OsAlO<sub>4</sub> [P2<sub>1</sub>/c] was studied in r2SCAN, where its R(589 nm) equals 18.20 %, its n at 589 nm equals 2.371, its extinction coefficient k at 589 nm equals 0.481, its n at 193 nm equals 2.068 and its extinction coefficient k at 193 nm equals 0.414.
Within r2SCAN, HfCo4Ga3 [P4/mmm] is found to have a R(589 nm) of 51.41 %, a n at 589 nm of 3.536, an extinction coefficient k at 589 nm of 2.921, a n at 193 nm of 2.001 and an extinction coefficient k at 193 nm of 2.165.
Within PBEsol, AuCuS4 [P2/c] is found to have a R(589 nm) of 32.73 %, a n at 589 nm of 2.687, an extinction coefficient k at 589 nm of 1.544, a n at 193 nm of 1.900 and an extinction coefficient k at 193 nm of 1.761.
An indium-for-gallium substitution (In<sub>Ga</sub>) in CuGa<sub>2</sub>AsS<sub>2</sub> [I-4m2] (substitution level 1/10) was studied in r2SCAN, where its R(589 nm) equals 26.74 %, its n at 589 nm equals 3.075, its extinction coefficient k at 589 nm equals 0.429, its n at 193 nm equals 2.253 and its extinction coefficient k at 193 nm equals 2.571.
ZnInAl<sub>10</sub> [C2/m] was studied in LDA, where its R(589 nm) equals 90.71 %, its n at 589 nm equals 1.241, its extinction coefficient k at 589 nm equals 6.958, its n at 193 nm equals 0.121 and its extinction coefficient k at 193 nm equals 2.188.
Experimentally, VO2 (tetragonal rutile-like, P42/mnm) has a refractive index of 2 (film, at 633 nm, metallic phase, above 340 K transition). Within r2SCAN, tetragonal rutile vanadium dioxide is found to have a R(589 nm) of 9.498 %, a n at 589 nm of 1.832, an extinction coefficient k at 589 nm of 0.277, a n at 193 nm of 2.249 and an extinction coefficient k at 193 nm of 1.117.
Zr<sub>3</sub>Ti<sub>3</sub>GaBi<sub>2</sub> [P-62m] was studied in PBEsol, where its R(589 nm) equals 44.35 %, its n at 589 nm equals 3.063, its extinction coefficient k at 589 nm equals 2.347, its n at 193 nm equals 1.709 and its extinction coefficient k at 193 nm equals 2.967.
Within N12, Cs<sub>2</sub>LiAgCl<sub>4</sub> [P4mm] is found to have a R(589 nm) of 7.688 %, a n at 589 nm of 1.767, an extinction coefficient k at 589 nm of 0.000, a n at 193 nm of 2.247 and an extinction coefficient k at 193 nm of 0.271.
Within PBEsol, La<sub>2</sub>Pd<sub>5</sub>Pt<sub>3</sub>Al<sub>6</sub> [Pm] is found to have a R(589 nm) of 57.92 %, a n at 589 nm of 1.672, an extinction coefficient k at 589 nm of 2.959 and an extinction coefficient k at 193 nm of 1.604.
A neutral vacant nitrogen site (Va<sub>N</sub>) in ordered Hf<sub>0.5</sub>Ti<sub>0.5</sub>N [I4<sub>1</sub>/amd] (32-site supercell) was studied in r2SCAN, where its R(589 nm) equals 72.86 %, its n at 589 nm equals 0.916, its extinction coefficient k at 589 nm equals 3.135, its n at 193 nm equals 2.304 and its extinction coefficient k at 193 nm equals 1.487.
Within PBEsol, ordered VSe<sub>0.5</sub>S<sub>0.5</sub> [Pmc2<sub>1</sub>] is found to have a R(589 nm) of 54.09 %, a n at 589 nm of 3.305, a n at 193 nm of 2.139 and an extinction coefficient k at 193 nm of 2.502.
Within optB88-vdW, ordered Li<sub>2</sub>RhAl<sub>0.5</sub>Ga<sub>0.5</sub> [P-4m2] is found to have a R(589 nm) of 67.27 %, a n at 589 nm of 1.716 and an extinction coefficient k at 193 nm of 1.001.
TaNb<sub>2</sub>B<sub>4</sub> [Immm] was studied in r2SCAN, where its R(589 nm) equals 50.74 %, its n at 589 nm equals 3.034, its extinction coefficient k at 589 nm equals 2.892, its n at 193 nm equals 2.086 and its extinction coefficient k at 193 nm equals 2.096.
Ca2AgCu3P4 [P-4m2] was studied in PBEsol+D3(BJ), where its R(589 nm) equals 42.17 %, its n at 589 nm equals 3.439, its n at 193 nm equals 1.527 and its extinction coefficient k at 193 nm equals 1.964.
Within HSEsol, Ba<sub>4</sub>Sn<sub>3</sub>TeS<sub>12</sub> [Pm] (remark: doubtful: the result may have an error that comes from the set-up or the analysis) is found to have a R(589 nm) of 28.85 %, a n at 589 nm of 3.318 and an extinction coefficient k at 589 nm of 0.095.
Within MS2, a tellurium-for-silver substitution (Te<sub>Ag</sub>) in delafossite silver aluminate [R-3m] (25% Te-doped) is found to have a R(589 nm) of 22.26 %, a n at 589 nm of 2.776, an extinction coefficient k at 589 nm of 0.158, a n at 193 nm of 1.559 and an extinction coefficient k at 193 nm of 1.111.
Within PBEsol, Mg4Zr2Ag3AuGa4 [Pm] is found to have a R(589 nm) of 50.70 %, a n at 589 nm of 3.612, an extinction coefficient k at 589 nm of 2.834, a n at 193 nm of 0.840 and an extinction coefficient k at 193 nm of 1.860.
Ru<sub>3</sub>Pt<sub>5</sub>Al<sub>8</sub> [Pm-3m] was studied in r2SCAN (remark: doubtful), where its R(589 nm) equals 46.50 % and its extinction coefficient k at 589 nm equals 2.543.
Cu<sub>2</sub>Au<sub>3</sub>Sn [P1] was studied in r2SCAN (remark: doubtful: the cells may differ in a second way, such as a distortion that only some of them made, so their differences needn't come from the stated change), where its R(589 nm) equals 68.79 %, its n at 589 nm equals 1.920, its extinction coefficient k at 589 nm equals 4.011, its n at 193 nm equals 1.326 and its extinction coefficient k at 193 nm equals 1.741.
Ba<sub>2</sub>OsRhO<sub>6</sub> [R-3] was studied in r2SCAN, where its R(589 nm) equals 40.78 %, its n at 589 nm equals 2.065, its extinction coefficient k at 589 nm equals 2.134, its n at 193 nm equals 1.570 and its extinction coefficient k at 193 nm equals 0.843.
andalusite-type Al<sub>2</sub>GeO<sub>5</sub> was studied in HSE06+BSE, where its R(589 nm) equals 7.461 % and its n at 589 nm equals 1.752.
Within r2SCAN, CdWSe<sub>4</sub> [Pnc2] is found to have a R(589 nm) of 51.84 %, a n at 589 nm of 2.321, an extinction coefficient k at 589 nm of 2.872, a n at 193 nm of 1.862 and an extinction coefficient k at 193 nm of 1.436.
Within r2SCAN, ordered SrAs<sub>2.5</sub>P<sub>0.5</sub> [Cm] is found to have a R(589 nm) of 37.40 %, a n at 589 nm of 3.898, an extinction coefficient k at 589 nm of 0.956, a n at 193 nm of 1.613 and an extinction coefficient k at 193 nm of 2.262.
Within PBEsol, ordered Cu<sub>2</sub>ZnSn<sub>0.5</sub>Ge<sub>0.5</sub>Se<sub>4</sub> [Amm2] is found to have a R(589 nm) of 29.04 %, a n at 589 nm of 3.135, an extinction coefficient k at 589 nm of 0.756, a n at 193 nm of 1.974 and an extinction coefficient k at 193 nm of 2.147.